Computed values

With HSE06, we obtain for Sb substituting for Mg in MgAl2O4 (Cmcm) (1 in 10) a substitution energy of 9.41 eV.

Calculations on the point defect V(Al) (q = 0) (next to 4 Ag and 6 Al) in YAg5Al7 (No. 5) (26-atom supercell) with r2SCAN yield a density of states within about 0.4 eV of the Fermi level of 0.261 states/eV per atom.

With r2SCAN, we obtain for TiTa2Mo3(110) surface (No. 123) (6.7-Å-thick slab) a mean distance to the nearest neighbour of 2.734 Å, a distance between the film's outermost nuclei of 4.519 Å and a shortest distance between two atoms of 2.685 Å.

Calculations on YNbSi(001) surface (No. 139) (15.5-Å-thick slab) with PBEsol yield a surface energy of 0.93 J/m².

Calculations on the point defect B(i) (q = 0) in Y8Ru (No. 189) (27-atom supercell) with r2SCAN+D3(BJ)-ATM+SOC yield a density of states within about 0.4 eV of the Fermi level of 1.153 states/eV per atom.

Calculations on the point defect V(Ge) (q = 0) (next to 2 Ge and 2 Sn) in SnGe3 (No. 25) (32-atom supercell) with r2SCAN yield a computed gap between filled and empty levels of 0.000 eV.

With r2SCAN+SOC, we obtain for TaSn2 (No. 180) a computed band gap of 0.00 eV.

Calculations on the point defect Mo(In) in In2Ge2O7 (No. 141) (1 out of 8) with DSH (remark: doubtful) yield a computed widest gap near the Fermi level of 2.411 eV. When undoped In2Ge2O7 (C2/m) is measured, the band gap is 4.43 eV.

Calculations on Zn5S4Se(100) surface (No. 119) (3.8-Å-thick slab) with PBEsol+D3(BJ) (remark: doubtful: it includes the strain energy of another functional's geometry) yield a surface energy of 0.72 J/m².

With r2SCAN, we obtain for NaAuPbSe2 (No. 13) a formation energy of -0.70 eV per atom.

Calculations on the point defect Cs(K) (q = 0) in CsKMg2Sb2 (No. 99) (24-atom host supercell, chemical potentials taken from the elemental phases) with r2SCAN yield a formation energy of -0.05 eV.

Calculations on the point defect Si(N) (site 4 of 5) in ScAl4N5 (No. 8) (1 out of 15) with mTASK yield a net spin moment of the cell of 1 μB and a largest spin moment on one atom of 0.262 μB.

Calculations on Y3MgZnGa (Cm) with SevenNet-l3i5 (machine-learned potential) yield a bulk modulus of 58 GPa.

With PBEsol, we obtain for CsKPt2O4(010) surface (No. 38) (12.7-Å-thick slab) a surface energy of 0.14 J/m².

With HSE06+D3(BJ), we obtain for a vanadium-on-Mo substitution in 3R-MoS2 (No. 160) (1 out of 12) a computed widest gap near the Fermi level of 1.076 eV and a computed gap between filled and empty levels of 0.000 eV.

With PBEsol, we obtain for GdLa3O (No. 65) a lattice constant a of 7.188 Å, a lattice constant b of 7.197 Å and a lattice constant c of 5.078 Å.